First-principles data

We ran DFT-HSE06 on monoclinic InAl$_{2}$Ga$_{2}$Sb$_{5}$ (Cm, #8) (Cm ordering) and found that its computed band gap is 1.20 eV.
We ran BEEF-vdW on trigonal SrCuTeO$_{6}$ (P312, #149) and found that its computed band gap is 0.00 eV.
We ran WC on orthorhombic AuSi$_{2}$ (Pbca, #61) ([100], [001] shear strain component = +1.5%) and found that its computed band gap is 0.00 eV.
We ran B1WC on tetragonal CsCuBr$_{2}$I (I4/mmm, #139) (remark: doubtful) and found that its computed band gap is 0.79 eV.
We ran DFT-PBEsol on orthorhombic Co$_{4}$RhNiAl$_{6}$ (Imm2, #44) (+0.5% uniaxial strain parallel to [001]) and found that its computed band gap is 0.00 eV.
We ran DFT-PBEsol on Ga2Al4Sb3As3 (P3m1) and found that its computed band gap is 0.26 eV.
As measured, unstrained SiO2 (phase not stated) has a band gap of 8.8 eV. We ran rSCAN on beta-tridymite SiO$_{2}$ (P6$_{3}$/mmc, #194) ([11$\bar{2}$0], [0001] shear strain component = +0.75%) and found that its computed band gap is 6.07 eV.
When rhombohedral B$_{5}$SbAs$_{4}$ (R3m, #160) is calculated with GW (G₀W₀@r2SCAN), the computed band gap is 1.29 eV.
We ran DFT-HSE06 on calcium ferrite-type CaAl2O4 (Pnma) (at 12 GPa) and found that its computed band gap is 6.81 eV.
When Ir4MgZnAl2 (I4/mmm) is calculated with DFT-HSE06, the computed band gap is 0.00 eV.
When trigonal Cd$_{6}$Zn$_{2}$Se$_{5}$Te$_{3}$ (P3m1, #156) ([0001], [1$\bar{1}$00] shear strain component = +2.25%) is calculated with TPSSh, the computed band gap is 0.82 eV.
When rhombohedral FeCo$_{2}$Ni$_{2}$ (R3m, #160) (biaxial ε$_{∥}$ = +1.5%, (0001) plane) is calculated with HSEsol, the computed band gap is 0.00 eV.
When trigonal Ni$_{3}$CuIn$_{2}$ (P3m1, #156) is calculated with HISS, the computed band gap is 0.00 eV.
When trigonal LaCuCdAs$_{2}$ (P3m1, #156) is calculated with DFT-HSE06, the computed band gap is 0.62 eV.
When hexagonal PtCu$_{15}$ (P$\bar{6}$m2, #187) is calculated with HSE12s, the computed band gap is 0.00 eV.
When orthorhombic Ta$_{4}$ReWTiMn (Pmm2, #25) is calculated with DFT-HSE06, the computed band gap is 0.00 eV.
When trigonal TiZrTaSe$_{6}$ (P3m1, #156) (biaxial ε$_{∥}$ = +3%, (0001) plane) is calculated with GAM, the computed band gap is 0.00 eV.
When tetragonal La$_{2}$Rh$_{4}$Si$_{4}$ON (P4/mmm, #123) is calculated with DFT-HSE06, the computed band gap is 0.00 eV.
When rhombohedral HfZr$_{3}$O$_{8}$ (R$\bar{3}$m, #166) is calculated with DSH, the computed band gap is 5.98 eV.
When monoclinic La$_{4}$Co$_{2}$ZnCd$_{2}$ (Pm, #6) is calculated with DFT-PBEsol, the computed band gap is 0.00 eV.
When tetragonal Hg$_{2}$CdSTe$_{2}$ (I$\bar{4}$m2, #119) is calculated with DFT-HSE06, the computed band gap is 0.53 eV.
When Rh4NiPtZn6 (I4/mmm) is calculated with DFT-r2SCAN, the computed band gap is 0.00 eV.
We ran DFT-HSE06 on trigonal Tl$_{2}$PuCl$_{6}$ (P$\bar{3}$m1, #164) and found that its computed band gap is 2.96 eV.
When monoclinic RhSb$_{2}$ (P2$_{1}$/c, #14) (-2.4% uniaxial strain parallel to [100]) is calculated with CAM-B3LYP (remark: doubtful), the computed band gap is 2.46 eV.